compound	symmetry	theory	net magnetic moment [μB/atom]
PbGe3Se4	R3m, rhombohedral	vdW-DF3-opt2	0.00